Simulation summary

With GGA-PBEsol, we obtain for GaAlS$_3$ (Cc) a volume per atom of 21.3 Å^3/atom. With MACE-MPA-0 (machine-learned potential), we obtain for SrGe$_4$O$_9$ (C2) a ΔE$_f$ of -2.07 eV atom⁻¹. Calculations on BaIr$_2$B$_2$ (Fddd) with GGA-PBEsol yield a bulk elastic modulus of 168 GPa. Calculations on BaCdPt$_2$In (F222) with SevenNet-0 (machine-learned potential) yield a maximum zone-centre vibrational frequency of the computational cell of 146.5 cm^-1. Calculations on TiTaAlC (P-6m2) with MACE-MPA-0 (machine-learned potential) yield a ΔE$_f$ of -0.66 eV atom⁻¹. Calculations on Na$_2$TlInI$_4$ (P2/m) with r2SCAN+rVV10 (remark: doubtful) yield an effective mass of electrons of 0.49 m_e. With DFT-LDA, we obtain for LuPd4In (F-43m) a mean density of states in a window of roughly ±0.2 eV centred on E$_F$ of 0.536 states/eV per atom. With r2SCAN meta-GGA, we obtain for Li$_5$AuO$_2$Te (P4/mmm) a ρ of 4.777 g cm⁻³, an average distance from each atom to its closest neighbor of 2.124 Å, a lattice parameter a of 4.043 Å, a c-axis length of 8.321 Å and a mean distance d$_{avg}$ of the 2 nearest atoms from the Li site of 2.054 Å.